Compound  System  Method  Remark  Highest occupied level of the slab's upper half (relative to vacuum) [eV]  Lowest unoccupied level of the slab's upper half (relative to vacuum) [eV]
a rearranged form of amorphous Si3N4 with NH2 and NH, after replacing 0.9 NH2 per nm² by Cl  1.16 nm² cell  HSE06//r²SCAN+rVV10  one patch of a glass that a learned potential made  -5.90  -0.85